{"compound": "wurtzite AlN with Li on 4.17% of the cation sites and Si on 8.33% of the cation sites", "system": "stress-free, one quasi-random Al42Si4Li2N48 cell, lowest unconstrained path found for polarization reversal in 48 formula units", "method": "DFT (r2SCAN)", "remark": "not checked against measurements", "ferroelectric switching barrier [meV per formula unit]": 82.1}
{"compound": "initially bare α-Al2O3(0001), then modified (O replaced by 2 Cl: 5.1 per nm²)", "system": "recoil ejection of AlCl from the surface, kick along the outward normal to the group fragment of 1 Al and 1 Cl as a whole with ligands that it shared with its neighbours, which has 2 Al-O, 2 Al-Cl and 1 Cl-Al bonds to the surface and whose Al lies 4.32 Å below the highest atom, 1.37 nm² cell at 0 K, one trajectory after a recoil of 9.972 eV, the departing fragment being the kicked atoms with any ligands that hung on them, less any that have broken away", "method": "r²SCAN molecular dynamics", "remark": "may be off, as the trajectory didn't conserve energy well", "peak force opposing the fragment's departure [eV/Å]": 6.71, "rise of the departing fragment at the greatest force [angstrom]": 4.49}
{"compound": "cubic diamond (carbon)", "system": "S–S defect pair (S_C–S_C), q = 0", "method": "DFT (r2SCAN)", "remark": "such values missed their lab check; one k-point can split like atoms by about 0.3 eV", "initial-state C 1s core-level binding-energy shift relative to the perfect crystal, averaged over 2 atoms 2.1 Å from the defect center [eV]": -0.45, "initial-state C 1s core-level binding-energy shift relative to the perfect crystal, averaged over 4 atoms 2.2 Å from the defect center [eV]": -0.49, "initial-state C 1s core-level binding energy shift relative to the pristine crystal for an atom 2.6 Å from the defect center [eV]": 0.24, "initial-state C 1s core-level binding-energy shift relative to the perfect crystal, averaged over 9 atoms 2.7 Å from the defect center [eV]": 0.23}
{"compound": "zinc-blende gallium phosphide", "system": "Sn substituting for P (Sn_P), charge 0, spin 1/2, about C1 symmetry, nucleus: P with 4 Ga at 2.35 to 2.37 Å, 3.84 Å from the atom with the most spin", "method": "hybrid DFT (HSE06)", "integrated spin magnetization in the atom's Voronoi volume [electrons]": 0.040, "integrated s spin density inside the atomic PAW sphere [electrons]": 0.002, "site-projected net spin of p character (PAW sphere) [electrons]": 0.024, "integrated d spin density inside the atomic PAW sphere [electrons]": 0.001}
{"compound": "the reaction C6H6* → cyclo[CCHCHCHCHCH]* + H* on Si-terminated Mo5Si3(110)", "method": "RPBE//rev-vdW-DF2", "remark": "the reactant is unbound in this method, so this means little", "barrier height from the adsorbed reactant to the transition state [eV]": 0.48}
{"compound": "polar orthorhombic HfO2 (space group Pca2_1) with 9.38% of the cations replaced by La and 9.38% by V", "system": "0 GPa, one Hf26La3V3O64 quasirandom supercell, spatially uniform +P to −P switching, tetragonal pathway", "method": "DFT-PBEsol", "remark": "not checked against measurements; the polar phase is strongly distorted", "total energy change on polarization reversal with the dopant configuration frozen [meV per formula unit]": 18.8, "c-axis spontaneous polarization, half the polarization change on switching [μC cm⁻²]": 35.4}
{"compound": "iridium monosilicide (IrSi)", "space_group": "Pnma", "system": "isolated 1.66 nm thick (101) slab, slab of 24 atomic layers cleaved to leave Ir 0.21 Å above the underlying Si plane on each face", "method": "DFT (r2SCAN)", "remark": "this method missed its lab check on elements' work functions; magnetic here, unlike the bulk, perhaps spuriously", "work function [eV]": 4.64}
{"compound": "gaseous borazine", "system": "N atom (bonded to H and 2 B; one of 3 alike), free gas-phase molecule", "method": "CCSD(T) with a fixed core hole on r²SCAN+rVV10 geometries", "N 1s core-level shift with respect to N bound to 3 H atoms in gaseous NH3 [eV]": -0.99}
{"compound": "hydrogen-terminated silicon (110) with one Si-H bond per top-layer atom", "system": "etch step H2O2(g) → H2O (near the surface, with no covalent bond to it) + O (on the site's own Si and its neighbour Si), with the surface's Si-Si parted (the first reaction of H2O2 near the Si-Si back bond of (*Si)(*SiH)SiF2; once the site has reacted with 1 HF), 1.25 nm² slab model", "method": "RPBE//r²SCAN+rVV10", "remark": "r2SCAN+rVV10 missed its lab check on barriers; another bond may react more easily", "barrier height ΔE‡ above the adsorbed pre-reaction complex [eV]": 0.43, "ΔE‡ measured from the separated reactants [eV]": 0.44, "back-reaction barrier [eV]": 5.10}
{"compound": "Ag at the (10-13)[1-210] symmetric tilt grain boundary in hcp Ru", "system": "substituting for Ru 3.6 Å from the boundary plane, one solute atom per 0.67 nm²", "method": "DFT (r2SCAN)", "remark": "this method missed its lab check", "energy of the segregated solute minus that of the solute on a substitutional site in bulk Ru [eV]": -0.16}
{"compound": "a-InGaZnO4 (6.9 OH/nm²)", "system": "band of the O-H stretch of weakly hydrogen-bonded OH bonded to Ga (one mode per cell) at the reacting site before the step O-H* + WF6 → O-WF5* + HF, A_cell = 1.2 nm²", "method": "DFT-PBEsol", "remark": "not checked against measurements; one small patch, and a learned potential made the glass; rough, from few k-points", "infrared intensity per cell, sum of the two in-plane polarizations [km/mol]": 430}
{"compound": "rearranged fluorinated m-HfO2(-111) with surface F, after HF adsorption to a coverage of 3.1 nm⁻²", "system": "A = 1.31 nm² per surface cell", "method": "r²SCAN+rVV10", "remark": "a rebuilt layer, which a real surface needn't reach", "mean net atomic charge (Bader) before modification, surface Hf that gains 1 added F neighbours [e]": 2.79, "Q_Bader (mean, after modification) of surface Hf bonded to 1 added F [e]": 2.82, "mean bond length before surface modification of the Hf–F and Hf–O backbonds that stay unbroken (surface Hf that binds 1 of the added F atoms) [angstrom]": 2.151, "mean interatomic distance along the retained back-bonds between surface Hf bound to 1 newly introduced F and its F and O neighbours, following modification [angstrom]": 2.151}
{"compound": "the aqueous conversion of [Zr(C4H4O6)(OH)(H2O)4]⁺ (distorted pentagonal bipyramidal, singlet, ligand bound by 1 alcohol O and 1 carboxyl O, protonated at alcohol O and carboxyl O) to [Zr(C4H4O6)(OH)(H2O)3]⁺ (capped trigonal prismatic, singlet, ligand bound by 1 alcohol OH and 2 carboxyl O, protonated at alcohol O and coordinated alcohol O)", "system": "balanced by liquid water; ligand, in any protonation state: L-tartrate", "method": "ωB97M-V/SMD//B3LYP-D4 with no outer waters", "remark": "not checked against measurements", "Gibbs energy change under standard-state conditions at 25 °C [kJ mol⁻¹]": 7.5}
{"compound": "a-Si3N4 (NH2 areal density = 4.3 nm⁻², NH areal density = 4.3 nm⁻²)", "system": "etch step (*N)3SiF + HCl(g) → (*N)2SiClF + *NH (HCl breaking the Si-N back bond), central Si with r(Si–F) = 1.60 Å and r(Si–N) = 1.73, 1.76, 1.78 Å before reaction, scissile bond 1.73 Å, A_cell = 1.16 nm²", "method": "r²SCAN+rVV10", "remark": "one patch of a glass that a learned potential made; one site of one small amorphous model; the surface is metastable, as it has a lower form", "ZPE(TS) − ZPE(separated reactants) [eV]": 0.14}
{"compound": "Ge–O bond cleavage in Ge(OH)3-OGe(OH)3 (a cluster model of GeO2) by HF in aqueous solution", "system": "with 2 extra explicit water molecules and 1 M etchant, via an associative route", "method": "ωB97M-V/SMD//B3LYP-D4", "remark": "this method missed its lab check", "ΔE‡_elec(gas) contribution to ΔG‡ (25 °C) [kJ mol⁻¹]": -71.5, "implicit solvation contribution to the free energy barrier at 25 °C [kJ mol⁻¹]": 39.7, "ZPE contribution to ΔG‡ at 25 °C [kJ mol⁻¹]": 11.7, "finite-temperature enthalpy correction to the Gibbs free energy barrier (without ZPVE) at 25 °C [kJ mol⁻¹]": -6.8, "−TΔS‡ at 25 °C [kJ mol⁻¹]": 67.1}
{"compound": "wurtzite aluminum nitride", "space_group": "P63mc", "system": "Ti–Ge defect pair (Ti_Al–Ge_Al), q = -1, S = 1/2, approximate Cs symmetry", "method": "DD-PBE0 on HSE06 geometries", "total spin population on the Al atoms [electrons]": 0.05, "total spin population on the Ge atoms [electrons]": 0.03, "total spin population on the N atoms [electrons]": 0.08, "total spin population on the Ti atoms [electrons]": 0.84}
{"compound": "zinc-blende silicon carbide", "system": "Mo substituting for Si (Mo_Si), 3C polytype, charge +1, spin 1/2, about D2d symmetry, nucleus: C with 4 Si at 1.88 to 1.89 Å, 3.63 Å from the atom with the most spin, mean of 4 alike", "method": "hybrid DFT (HSE06)", "isotropic ¹³C hyperfine coupling constant [MHz]": -0.78, "¹³C anisotropic hyperfine parameter b (A∥ = a + 2b) [MHz]": 0.24, "integrated spin magnetization in the atom's Voronoi volume [electrons]": 0.000, "site-projected net spin of p character (PAW sphere) [electrons]": -0.001}
{"compound": "sinoite (disilicon dinitride oxide)", "system": "Cu substituting for Si (Cu_Si), N↑ − N↓ equivalent to 3 μB at q = 0 and 2 μB at q = -1", "method": "DD-r²SCAN", "transition level ε(0/-1) measured from the VBM [eV]": 2.06, "transition level ε(0/-1) measured down from the CBM [eV]": 5.98}
{"compound": "bare wurtzite ZnO(10-10)", "system": "ordered monolayer of the phosphonic acid C11H25O4P (R-PO(OH)2 → RPO3H* + H*, R = 11-hydroxyundecyl, H* on a surface anion), 2.98 molecules per nm², 1 per cell", "method": "rev-vdW-DF2", "number of gauche torsions along the tails, N_g [per cell]": 0, "mean molecule–substrate bond count [per molecule]": 2, "average distance from the adsorbate's O to the surface Zn atoms it is bonded to [angstrom]": 1.97}
{"compound": "hydroxylated α-cristobalite SiO2(101) (single silanols, 4.9 OH/nm²)", "system": "band of the wag of OH2 bonded to Mg (mixed with the rock of OH2 bonded to Mg; skeletal bend at Si bonded to four O; one mode per cell) at the reacting site before the step Mg-O-H* + HfCl4 → Mg-O-HfCl3* + HCl (earlier: MgCp2 binds at O-H and loses Cp as CpH, then H2O replaces the grafted group's Cp with OH, releasing CpH), A_cell = 1.6 nm²", "method": "r²SCAN+rVV10", "remark": "not checked against measurements; other bonds also changed, which the equation doesn't show", "I_IR per cell (E ⊥ surface) [km/mol]": 24}
{"compound": "NiSi", "space_group": "Pnma", "system": "randomly placed Mo atoms on Ni sites, 12.0 per 100 lattice sites, or 24% of the Ni sites", "method": "DFT-PBEsol", "remark": "a cell changed shape, which a film might not allow", "typical Mo–Mo nearest-neighbor distance [angstrom]": 2.69, "typical shortest Mo–Ni distance for each Mo atom [angstrom]": 2.73, "typical shortest Mo–Si distance for each Mo atom [angstrom]": 2.43, "typical Ni–Ni nearest-neighbor distance [angstrom]": 2.69, "typical shortest Ni–Si distance for each Ni atom [angstrom]": 2.29, "typical Si–Si nearest-neighbor distance [angstrom]": 2.57}
{"compound": "Sn-O bond-breaking step in wet etching of a tin-oxo resist by aqueous HBr (cluster model Sn(CH3)(OH)2-OSn(OH)2CH3)", "system": "3 additional explicit water molecules, 1 M preassociated etchant, incoming ligand binds to the metal first", "method": "r²SCAN-D4/SMD//B3LYP-D4", "remark": "this method missed its lab check; the metal has fewer neighbors than in many solids, so may react far more easily than its film; the metal may hold too few waters; ωB97M-V's barriers on metals are below measured ones; forms with a further bridge, which can be much lower, were left out", "Gibbs free energy barrier at 25 °C (largest rise from the reactants or any preceding minimum) [kJ mol⁻¹]": 21.2, "per-bond log10 TST rate (rate in s⁻¹) for 1 M preassociated etchant at T = 25 °C": 9.1}
{"compound": "amorphous In-Zn oxide (In:Zn = 2:1)", "system": "Zn atom (bonded to 4 O; to 5 O without the defect; 2.36 Å from the defect) at an O vacancy holding one H (charge +1; as H on metal; the missing O was bonded to 3 In and 1 Zn; nearest metals In at 2.1 Å, Zn at 2.4 Å, In at 2.6 Å, In at 2.7 Å and In at 3.0 Å)", "method": "LAK on r²SCAN geometries", "remark": "such values missed their lab check; a learned potential made the glass; includes a lasting rearrangement of the glass", "⁶⁷Zn NQCC (C_Q) [MHz]": 31.7}
{"compound": "the aqueous reaction H3PO4 + Al(NH2)2(NH3)(NHAl(NH2)2(NH3)) → P(O)(OH)2(OAl(NH2)2(NH3)) + Al(NH2)3(NH3)", "system": "undissociated molecules at 1 mol/L in pure water, no explicit solvent", "method": "LC-ωPBE-D3(BJ)/SMD//B3LYP-D4", "remark": "checked against only a few measurements", "reaction Gibbs energy Δ_rG at 25 °C [kJ mol⁻¹]": -161.6}